{"compound": "NaBaScWO6", "space_group": "F-43m", "method": "vdW-DF2", "computed band gap [eV]": 2.2}
{"compound": "Hf2PtS6", "space_group": "P-3m1", "system": "+2% uniaxial strain along [11-20]", "method": "HSE06+D3", "computed band gap [eV]": 1.5}
{"compound": "HgBiOSe", "space_group": "C2", "system": "in the HgBiOS lattice", "method": "GGA-PBEsol", "computed band gap [eV]": 0.7}
{"compound": "Pb2MgS2Se", "space_group": "I4/mmm", "method": "GGA-PBEsol", "computed band gap [eV]": 0.9}
{"compound": "tetragonal SiS2", "space_group": "I-42d", "method": "WC", "computed band gap [eV]": 3.1}
{"compound": "BeZnSeTe", "space_group": "P3m1", "method": "DFT-LDA", "computed band gap [eV]": 1.3}
{"compound": "Sn2Si7C", "space_group": "R3m", "method": "r2SCAN+SOC", "computed band gap [eV]": 0.0}
{"compound": "TaIr", "space_group": "Cmmm", "system": "on the lattice of VIr", "method": "HSE06 hybrid DFT", "computed band gap [eV]": 0.0}